Calculated properties

## TiNbSi2 [Immm], on the lattice of TiVSi2
HSE06 results
density of states within about 0.2 eV of the Fermi energy: 0.372 states/eV per atom
average vF: 6.795 10⁵ m/s

## Sn2SSeTe2 [Pm]
r²SCAN+rVV10 results
density of states within about 0.2 eV of the Fermi energy: 0.201 states/eV per atom

## NbRu2Mo5 [I4/mmm]
r²SCAN+SOC results
density of states within about 0.2 eV of the Fermi energy: 1.175 states/eV per atom

## NbAuIn2 [P4/mmm]
r²SCAN+SOC results
density of states within about 0.2 eV of the Fermi energy: 0.291 states/eV per atom
average vF: 5.348 10⁵ m/s